First-principles data

Co3Al2Si in #123, FM / DFT-PBEsol / enthalpy of formation -0.6 eV atom⁻¹